DFT results

Formula & Symmetry & Case & Method & Result \\
\hline
Rh$_2$ZnSiS$_6$ & Cm & - & r²SCAN+rVV10 & ΔE$_f$ -0.7 eV per atom \\
TiCo$_2$Pt intermetallic & Fm$\bar{3}$m & - & DFT (r2SCAN) & maximum on-site magnetic moment 1.83 μ_B; magnetization 0.61 T; magnitude of the spin polarisation P at the Fermi energy 26 % \\
Zr$_2$Ti$_2$N$_3$ (zirconium titanium nitride) & C2/m & - & DFT (r2SCAN) & bulk modulus K 220 GPa \\
SrReO$_3$ (strontium rhenium oxide) & Pnma & - & DFT (r2SCAN) & maximum on-site magnetic moment 1.18 μ_B; magnetization 0.00 T; energy gain of the FM state over the most stable alternative spin configuration -422 meV per magnetic atom \\
IrTiSiO$_6$ & P4$_2$nm & - & r²SCAN+U & mass per unit volume 6.99 g/cm^3; energy above the convex hull of competing phases 126 meV per atom \\
PbFe$_4$O$_7$ (lead iron oxide) & P2$_1$/m & - & hybrid DFT (HSE06) & magnetic moment per atom 0.0 μ_B/atom \\
CoMnN2 & I-42d & (111) surface & DFT (r2SCAN) & surface formation energy 1.5 J/m² \\
Mn$_6$Nb$_6$Ge$_3$SiBAs & P3 & - & DFT (r2SCAN) & mass per unit volume 7.70 g/cm^3; energy above the convex hull of competing phases 23 meV per atom; cohesive energy 5.12 eV per atom; Fermi-level density of states 0.53 per eV per atom \\
HfMoO$_4$ (hafnium molybdenum oxide) & C2/m & - & r²SCAN+U & ΔE$_f$ -2.9 eV per atom \\
In$_7$Ge$_3$ (indium germanide) & I$\bar{4}$m2 & - & DFT (r2SCAN) & volume 28 Å^3/atom \\
VSr$_2$O$_4$F & P$\bar{1}$ & - & r²SCAN+rVV10 & magnetic moment per atom 0.0 μ_B/atom \\
RhAl$_2$Se$_4$Br & P2$_1$/c & no spin & r²SCAN+rVV10 & mass per unit volume 5.12 g/cm^3; cohesive energy 3.99 eV per atom \\
Mn$_2$CoZnMgLiO$_8$ & Cmc2$_1$ & - & r²SCAN+U & volume 10 Å^3/atom \\
ordered Ba$_{0.8}$Sr$_{0.2}$O & I4/m & - & hybrid DFT (HSE06) & calculated VBM–CBM gap 3.5 eV \\
Mn8Co16Si7B & Fm-3m & - & DFT (r2SCAN) & ΔE$_f$ -0.4 eV per atom \\
BaSnVN3 & P21/c & - & DFT (r2SCAN) & volume 18 Å^3/atom \\
HgGe2Bi2 & Pm & - & r²SCAN+rVV10 & volume 29 Å^3/atom \\
Zr$_2$TiO$_6$ (zirconium titanium oxide) & P2$_1$/c & - & DFT (r2SCAN) & ΔE$_f$ -3.6 eV per atom \\
Rb2B4O7 & P-1 & - & G0W0@r²SCAN & offset of the lowest direct bandgap above the fundamental bandgap in one-shot GW before excitonic corrections 0.05 eV \\
Mg$_2$Al$_2$O$_5$ (magnesium aluminum oxide) & R$\bar{3}$m & - & DFT (r2SCAN) & magnetic moment per atom 0.0 μ_B/atom \\
La4Cu4O9 & Pm & - & r²SCAN+U & maximum on-site magnetic moment 0.61 μ_B; magnetization 0.00 T; energy gain of the FM state over the most stable alternative spin configuration -29 meV per magnetic atom \\
CaNiMoO$_6$ (calcium nickel molybdenum oxide) & P$\bar{1}$ & - & r²SCAN+U & ΔE$_f$ -1.9 eV per atom \\
In$_2$TeS$_4$ & I4/m & - & AFQMC on cohesion (with the RPA's size correction) & AFQMC cohesive energy 3.30 eV per atom; correlation fraction of the cohesive energy (E$_{coh}$^corr/E$_{coh}$) 53 % \\
AlV$_3$Li$_2$C$_{28}$S$_8$ & R$\bar{3}$ & double counting: fixed, bands: pbesol, kelvin: 600 & PBEsol+DMFT at 600 K with a fixed double counting, paramagnetic & band gap of the paramagnetic state from DMFT 0.0 eV; ratio of the DMFT effective mass to the band mass 1.87; Sommerfeld constant per formula unit calculated within DMFT 66.0 mJ/(mol K²); largest long-time local moment (z component, paramagnetic DMFT) 0.85 μ_B; maximum instantaneous local moment along a single axis (DMFT) 1.93 μ_B \\
RbLiFe$_2$O$_4$ (rubidium lithium iron oxide) & P2$_1$/c & - & r²SCAN+U & ΔE$_f$ -1.8 eV per atom \\
W3Sn2 & P4/mmm & - & DFT (r2SCAN) & ΔE$_f$ 0.3 eV per atom \\
Na6Cd2O2(O2)3 & R3m & - & DFT (r2SCAN) & shear modulus G 27 GPa; Young's modulus (Y) 71 GPa \\
Sr$_2$La$_2$O$_5$ (strontium lanthanum oxide) & P2$_1$/m & - & DFT (r2SCAN) & ΔE$_f$ -3.3 eV per atom \\
AlB (aluminum boride) & R$\bar{3}$m & - & DFT (r2SCAN) & magnetic moment per atom 0.0 μ_B/atom \\
Ni$_2$MoS$_5$ (nickel molybdenum sulfide) & P$\bar{6}$m2 & - & r²SCAN+rVV10 & ΔE$_f$ -0.6 eV per atom \\
CrGe$_2$ (chromium germanide) & P4/mmm & - & DFT (r2SCAN) & bulk modulus K 109 GPa \\
Fe$_2$GeAs & P$\bar{6}$m2 & - & DFT (r2SCAN) & mass per unit volume 7.23 g/cm^3; energy above the convex hull of competing phases 94 meV per atom; cohesive energy 4.01 eV per atom; Fermi-level density of states 0.48 per eV per atom \\